Calculated properties

compound, system, functional, remark, shortest bond length Al-N [Å], longest bond length Al-N [Å], bond length Al-Ru (to the adsorbate) [Å]
clean (10-10)-oriented AlN surface, "surface Al atom (bonded to 3 N, and to Ru of the adsorbate; 0.2 Å below the adsorbate-free surface's top heavy atom; one of 2 alike) beside adsorbed RuCp2 (with a ligand detached from its metal), coverage 1.08 × 10¹⁴ cm⁻²", r2SCAN+rVV10, "partly dissociated, with a bond stretched by over 18%", 1.81, 1.84, 2.66